Simulation summary

| Formula | Symmetry | Theory | Theoretical smallest direct band-gap energy E<sub>g</sub>,dir [eV] | Theoretical fundamental gap including spin–orbit effects [eV] |
|---|---|---|---|---|
| NaPbRhF6 | P42nm | r²SCAN | 2.42 | 2.19 |